CuMg4O5 (space group No. 5) was studied in r2SCAN+U, where its density equals 4.27 g/cm³ and its energy above competing phases equals 20 meV/atom.